{"compound": "the gas-phase dissociative ionization e⁻ + ZnMe(OEt) → ZnMe + OEt⁺ (rearranged) + 2 e⁻", "method": "r2SCAN-D4//ωB97X-D3(BJ)", "remark": "not checked against measurements", "thermochemical threshold energy at 0 K [eV]": 9.97}
{"compound": "the gas-phase dissociation H2Se⁺ → SeH⁺ + H", "method": "ωB97M-V//ωB97X-D3(BJ)", "remark": "not checked against measurements", "dissociation energy at 0 K [eV]": 3.29}
{"compound": "a-SiCN:H (21 at.% H, Si46N32C26H28)", "system": "one He atom, at one cell's bottleneck, in a ring of 10 Si, 6 C and 4 N atoms, centred 1.73 Å from the nearest atom of the undisturbed glass, closest contact He to H 1.93 Å", "method": "transition-state theory on r2SCAN+rVV10", "remark": "not checked against measurements; the glass is a bond-switching model; uncertain by an order of magnitude or more; a real film may be far more permeable", "log10 of the permeability in mol/(m s Pa) (that cell's, dilute gas, 25 °C)": -16.7, "log10 of the permeability in mol/(m s Pa) (that cell's, dilute gas, 200 °C)": -15.4, "log10 of the permeability in mol/(m s Pa) (that cell's, dilute gas, 400 °C)": -14.6}
{"compound": "hexagonal CaPdPb", "space_group": "P-62m, #189", "system": "r2SCAN structure", "method": "HSE06 hybrid DFT", "ballistic conductance per area (across the (0001) plane) [×10¹⁵ S/m²]": 0.379, "ballistic conductance per area (across the (10-10) plane) [×10¹⁵ S/m²]": 0.314, "ballistic conductance per area (across the (11-20) plane) [×10¹⁵ S/m²]": 0.318, "ballistic conductance per area (across the (10-11) plane) [×10¹⁵ S/m²]": 0.393}
{"compound": "rutile TiO2 with 1 Ti replaced by Al and 1 by Ta in a supercell of 8 formula units", "system": "lowest arrangement found, (110) film clamped to the lattice of RuO2, space group Cm", "method": "DFT (PBEsol)", "remark": "not checked against measurements; for one orientation of the dopants", "lowest zone-center optical phonon (24-atom cell, no LO-TO splitting) [cm-1]": 58, "highest zone-center optical phonon (24-atom cell, no LO-TO splitting) [cm-1]": 846}
{"compound": "bare Mo(110)", "system": "1-octanethiol adsorbed, 1.54 nm² cell", "method": "rev-vdW-DF2//r2SCAN+rVV10", "remark": "this method missed its lab check on desorption", "molecular adsorption energy (negative if bound) [eV]": -2.26}
{"compound": "SnF4 in its bulk form", "space_group": "I4/mmm", "system": "etch reaction SnF4(s) + Hacac(g) → SnF3(acac)(g) + HF(g)", "method": "HSE06-D3(BJ)//r2SCAN+rVV10", "remark": "only r2SCAN+rVV10 has a lab check's verdict", "overall reaction energy per atom removed [eV]": 1.28}
{"compound": "gas-phase reaction ZrF4 + CH3OH → Zr(CH3O)F3 + HF", "method": "r2SCAN-D4//ωB97X-D3(BJ)", "remark": "the same calculation in ωB97M-V missed its lab check on activation energies; the saddle lies below the separated products", "activation enthalpy at 298 K (from separated reactants, singlet path) [kJ/mol]": -11.8}
{"compound": "scission of surface-bound NO into adsorbed N and O on the Si-terminated (011) plane of IrSi (Miller indices referred to axes with b < a < c)", "method": "optB88-vdW//rev-vdW-DF2", "remark": "the same calculation in rev-vdW-DF2 missed its lab check", "activation barrier from the adsorbed reactant [eV]": 0.44}
{"compound": "aqueous cleavage of the Ti-N bond of Ti(OOH)(OH)2-NHTi(OH)3 (a cluster model of titanium nitride in peroxide) by acid hydrolysis with H3O⁺", "system": "3 further explicit waters, etchant at 1 mol/L, hydrolysis", "method": "ωB97M-V/C-PCM//B3LYP-D4", "remark": "this method missed its lab check; the metal has fewer neighbors than in many solids, so may react far more easily than its film; the metal may hold too few waters; ωB97M-V's barriers on metals are below measured ones; forms with a further bridge, which can be much lower, were left out", "Gibbs energy barrier at 25 °C (largest rise from the reactants or any minimum reached first) [kJ/mol]": 42.6, "log10 of the Eyring rate per bond in s⁻¹ (25 °C, 1 mol/L of etchant)": 5.3}
{"compound": "product complex of the gas-phase silylation Cu(acac)2 + SiH4 → Cu(SiH3)(acac) + Hacac", "system": "doublet; Hacac: acetylacetone (enol), acac: acetylacetonate", "method": "PBE0-D3(BJ)//ωB97X-D3(BJ)", "remark": "not checked against measurements", "enthalpy at 298 K relative to the separated reactants [kJ/mol]": 59.7}
{"compound": "surface reaction CHCHCHO_ads → CHCHCH_ads + O_ads on single-crystal Cu(111)", "method": "optB88-vdW//rev-vdW-DF2", "remark": "the same calculation in rev-vdW-DF2 missed its lab check", "activation barrier from the adsorbed reactant [eV]": 1.55}